linear response in r²SCAN predicts that Sc4TbS5 in I4/m has an electron-phonon coupling λ in r2SCAN of 1.00.
linear response in r²SCAN gives Pt3SrP in P4mm an electron-phonon coupling λ in r2SCAN of 1.19.
linear response in r²SCAN predicts that AlPtSr in P4/nmm has an electron-phonon coupling λ in r2SCAN of 0.44.
linear response in r²SCAN gives PdCaSi3 in I4mm an electron-phonon coupling λ in r2SCAN of 0.63.
linear response in r²SCAN predicts that Th2La in P-3m1 has an electron-phonon coupling λ in r2SCAN of 1.34.